- Ca2ZrPbO6 (R3): HSE06 hybrid DFT lattice parameter a 5.685 Å, cell parameter along the c axis 14.53 Å
- MgPbSe2 (C2/m): HSE06 hybrid DFT lattice parameter a 12.84 Å, unit-cell parameter b 5.944 Å, cell parameter along the c axis 8.342 Å, mass per unit volume 6.428 g cm⁻³, mean NN distance 2.804 Å, cell angle beta (conventional cell) 108.5 deg